Simulation summary

r2SCAN gives AlTaO$_4$ (aluminum tantalate) [I4$_1$/a, #88] a vib. free energy (50 K) of 83 meV per atom, a vib. free energy (100 K) of 82 meV per atom, a vib. free energy (200 K) of 76 meV per atom, a vib. free energy (298 K) of 64 meV per atom, a vib. free energy (600 K) of -6 meV per atom and a vib. free energy (1000 K) of -152 meV per atom.
r2SCAN gives Ti6C2N [P42/mnm] a vib. free energy (50 K) of 67 meV per atom, a vib. free energy (100 K) of 66 meV per atom, a vib. free energy (200 K) of 59 meV per atom, a vib. free energy (298 K) of 44 meV per atom, a vib. free energy (600 K) of -36 meV per atom and a vib. free energy (1000 K) of -199 meV per atom.
r2SCAN gives NbBa$_2$TlO$_6$ [I4/m, #87] a vib. free energy (50 K) of 49 meV per atom, a vib. free energy (100 K) of 46 meV per atom, a vib. free energy (200 K) of 30 meV per atom, a vib. free energy (298 K) of 6 meV per atom, a vib. free energy (600 K) of -107 meV per atom and a vib. free energy (1000 K) of -314 meV per atom.
r2SCAN predicts that Li$_2$O$_2$ (lithium peroxide) [Pnma, #62] has a vib. free energy (50 K) of 74 meV per atom, a vib. free energy (100 K) of 74 meV per atom, a vib. free energy (200 K) of 68 meV per atom, a vib. free energy (298 K) of 56 meV per atom, a vib. free energy (600 K) of -16 meV per atom and a vib. free energy (1000 K) of -165 meV per atom.
r2SCAN gives ZnMnAlS4 [Imma] a vib. free energy (50 K) of 43 meV per atom, a vib. free energy (100 K) of 41 meV per atom, a vib. free energy (200 K) of 28 meV per atom, a vib. free energy (298 K) of 5 meV per atom, a vib. free energy (600 K) of -106 meV per atom and a vib. free energy (1000 K) of -310 meV per atom.
r2SCAN predicts that AmLi$_3$Sb$_2$ [P-3m1, #164] has a vib. free energy (50 K) of 34 meV per atom, a vib. free energy (100 K) of 30 meV per atom, a vib. free energy (200 K) of 10 meV per atom, a vib. free energy (298 K) of -21 meV per atom, a vib. free energy (600 K) of -156 meV per atom and a vib. free energy (1000 K) of -393 meV per atom.
r2SCAN predicts that Zn2PtO4 [Imma] has a vib. free energy (50 K) of 66 meV per atom, a vib. free energy (100 K) of 64 meV per atom, a vib. free energy (200 K) of 55 meV per atom, a vib. free energy (298 K) of 39 meV per atom, a vib. free energy (600 K) of -48 meV per atom and a vib. free energy (1000 K) of -218 meV per atom.
r2SCAN gives TiCu$_4$S$_4$ [I-42m, #121] a vib. free energy (50 K) of 38 meV per atom, a vib. free energy (100 K) of 35 meV per atom, a vib. free energy (200 K) of 18 meV per atom, a vib. free energy (298 K) of -8 meV per atom, a vib. free energy (600 K) of -132 meV per atom and a vib. free energy (1000 K) of -354 meV per atom.
r2SCAN predicts that Ga2Se2S [Cc] has a vib. free energy (50 K) of 33 meV per atom, a vib. free energy (100 K) of 29 meV per atom, a vib. free energy (200 K) of 9 meV per atom, a vib. free energy (298 K) of -21 meV per atom, a vib. free energy (600 K) of -156 meV per atom and a vib. free energy (1000 K) of -394 meV per atom.
r2SCAN+rVV10 gives C$_4$H$_{11}$GaN$_2$S$_2$ [P2$_1$/c, #14] a vib. free energy (50 K) of 226 meV per atom, a vib. free energy (100 K) of 225 meV per atom, a vib. free energy (200 K) of 219 meV per atom, a vib. free energy (298 K) of 210 meV per atom, a vib. free energy (600 K) of 164 meV per atom and a vib. free energy (1000 K) of 68 meV per atom.
r2SCAN predicts that hexagonal europia has a vib. free energy (50 K) of 49 meV per atom, a vib. free energy (100 K) of 47 meV per atom, a vib. free energy (200 K) of 34 meV per atom, a vib. free energy (298 K) of 12 meV per atom, a vib. free energy (600 K) of -95 meV per atom and a vib. free energy (1000 K) of -294 meV per atom.
r2SCAN gives Cs$_2$V$_2$O$_6$·H$_2$O [Pbcm, #57] a vib. free energy (50 K) of 100 meV per atom, a vib. free energy (100 K) of 96 meV per atom, a vib. free energy (200 K) of 80 meV per atom, a vib. free energy (298 K) of 57 meV per atom, a vib. free energy (600 K) of -48 meV per atom and a vib. free energy (1000 K) of -237 meV per atom.
r2SCAN gives RhMgCuF$_6$ [P4$_2$nm, #102] a vib. free energy (50 K) of 50 meV per atom, a vib. free energy (100 K) of 48 meV per atom, a vib. free energy (200 K) of 36 meV per atom, a vib. free energy (298 K) of 16 meV per atom, a vib. free energy (600 K) of -87 meV per atom and a vib. free energy (1000 K) of -280 meV per atom.
r2SCAN predicts that Ga$_7$InO$_{12}$ [P-1, #2] has a vib. free energy (50 K) of 71 meV per atom, a vib. free energy (100 K) of 70 meV per atom, a vib. free energy (200 K) of 63 meV per atom, a vib. free energy (298 K) of 48 meV per atom, a vib. free energy (600 K) of -32 meV per atom and a vib. free energy (1000 K) of -193 meV per atom.